| formula | symmetry | system | experimental value | functional | remark | result |
|---|---|---|---|---|---|---|
| SrAuSi₃ (strontium gold silicide) | I4mm | (100) surface plane, 8.8 Å thick film | bulk SrAuSi3 (BaNiSn3 type, I4mm): band gap = 0 eV (a metal, no gap) | BLYP | - | theoretical band gap E_g 0.00 eV |
| Cl1 I1 K2 | P4/mmm | - | - | DFT-PBEsol | - | volume 37.6 Å^3/atom |
| Sc₂PtCdZn₂ intermetallic | Amm2 | - | - | DFT-PBEsol | - | average DOS within approximately ±0.4 eV of the Fermi level 0.746 states/eV per atom |
| Al₂Cu intermetallic | P3̄m1 | neutral Cu vacancy, Al-rich limit, 27-atom supercell | - | DFT-PBEsol | doubtful | energy of formation 0.54 eV |
| As1 P1 Sn1 Zn1 | Cc | neutral P vacancy, 32 atoms per supercell | - | DFT (r2SCAN) | - | theoretical largest energy gap near the Fermi level 0.349 eV; theoretical occupied-unoccupied gap 0.000 eV |
| Hf1 O4 Si1 | Cmmm | - | Hf1 O4 Si1 (amorphous): band gap = 6.0 eV | DFT (LDA) | - | theoretical band gap E_g 1.54 eV |
| CsKGeF6 | P3m1 | - | - | DFT-PBEsol | doubtful: the cell and its end members may not have kept one structure | alloy formation enthalpy from the P3̄ parent compounds K₂GeF₆ and Cs₂GeF₆ 9.667 meV/atom |
| CeNi₂GaAs (cerium nickel gallium arsenide) | I4mm | - | - | MACE-MPA-0 (machine-learned potential) | - | formation energy -0.68 eV atom⁻¹ |